DFT-r2SCAN gives CaMg<sub>2</sub>Rh intermetallic in Cmcm a ρ of 3.58 g/cm3, an energy relative to competing phases of 15 meV per atom, a cohesion energy of 3.11 eV/atom and a DOS at E<sub>F</sub> of 0.42 per eV per atom.